r2SCAN meta-GGA gives a dangling-bond center P2O≡In• near the interface between Al<sub>2</sub>O<sub>3</sub> and an In-terminated InP(001) substrate (0.4 Å into the InP from interface 2, the lower cation-terminated (001) face of InP against Al2O3, total charge +1, reaction: In-H → bare In + H in a nearby bond) (remark: one path at one site in one model; the bonds that change differ from those named; not checked against measurements) an energy of the transition state relative to the neutral passivated site alone and a hole at the valence edge of InP of 0.51 eV.